Computed values

Calculations on LaZnAs2 (P4/nmm, #129) with rev-vdW-DF2 (remark: doubtful) yield a near-Fermi-level density of states (DOS, window half-width ≈ 0.2 eV) of 0.318 states/eV per atom.
Calculations on the (111) surface of L12 TiIr3 (Pm-3m) (4.4 Å film) with optB88-vdW (remark: doubtful) yield a near-Fermi-level density of states (DOS, window half-width ≈ 0.2 eV) of 0.789 states/eV per atom.
With DFT (LDA), we obtain for MgScZr2(110) (Pmm2, #25) (7.7 Å thick) a near-Fermi-level density of states (DOS, window half-width ≈ 0.2 eV) of 1.430 states/eV per atom.
With DFT (r2SCAN), we obtain for the (11-20) surface of CaPtP (P63/mmc) (6.0 Å film) a near-Fermi-level density of states (DOS, window half-width ≈ 0.2 eV) of 0.995 states/eV per atom.
Calculations on BiMnSe3 (P21/m, #11) with DFT-PBEsol yield a near-Fermi-level density of states (DOS, window half-width ≈ 0.2 eV) of 0.566 states/eV per atom, a spin polarization near the Fermi level of -6.48 %, a polycrystalline shear modulus in the Voigt-Reuss-Hill approximation of 12.69 GPa, an E_VRH of 34.52 GPa, a maximum local spin moment of 2.929 μ_B and a Poisson's ratio (Voigt–Reuss–Hill average) of 0.360.
Calculations on Ti5NiGa4(110) (P4/mmm, #123) (7.8 Å thick) with hybrid DFT (HSE06) (remark: doubtful) yield a near-Fermi-level density of states (DOS, window half-width ≈ 0.2 eV) of 0.706 states/eV per atom.
Calculations on Sc5Si2Te2(100) (Cmce, #64) (14.2 Å thick) with DFT-PBEsol yield a near-Fermi-level density of states (DOS, window half-width ≈ 0.2 eV) of 1.046 states/eV per atom.
With DFT (r2SCAN), we obtain for the (11-20) surface of BaPd2Ge (P63/mmc) (6.6 Å film) a near-Fermi-level density of states (DOS, window half-width ≈ 0.2 eV) of 0.640 states/eV per atom.
With PBEsol+SOC, we obtain for a (001) slab of CmAs (approx. 12 Å thick, with Sn on the outermost Cm sites) a near-Fermi-level density of states (DOS, window half-width ≈ 0.2 eV) of 0.292 states/eV per atom, a maximum local spin moment of 6.411 μ_B and a maximum absolute local orbital moment of 0.083 μ_B.
Calculations on HfTa2MoC4(010) (C2/m, #12) (6.3 Å thick) with WC yield a near-Fermi-level density of states (DOS, window half-width ≈ 0.2 eV) of 0.393 states/eV per atom.
Calculations on the (110) surface of WMoAl2 (P4mm) (6.8 Å film) with DFT-PBEsol yield a near-Fermi-level density of states (DOS, window half-width ≈ 0.2 eV) of 0.727 states/eV per atom.
Calculations on Zr6C3N2(110) (C2/m, #12) (14.1 Å thick) with DFT (LDA) yield a near-Fermi-level density of states (DOS, window half-width ≈ 0.2 eV) of 0.444 states/eV per atom.
Calculations on a two-dimensional structure of Ta3WSe8 (Cm, #8) (2L) with WC yield a near-Fermi-level density of states (DOS, window half-width ≈ 0.2 eV) of 0.478 states/eV per atom.
With r2SCAN+rVV10, we obtain for Ni5As(110) (C2/m, #12) (4.1 Å thick) a near-Fermi-level density of states (DOS, window half-width ≈ 0.2 eV) of 1.793 states/eV per atom.
With HSE03, we obtain for Hf3RhS6(11-20) (R-3, #148) (6.1 Å thick) a near-Fermi-level density of states (DOS, window half-width ≈ 0.2 eV) of 0.313 states/eV per atom.
With DFT-PBEsol, we obtain for ZrNbAlC(10-10) (P-3m1, #164) (8.3 Å thick) a near-Fermi-level density of states (DOS, window half-width ≈ 0.2 eV) of 0.613 states/eV per atom.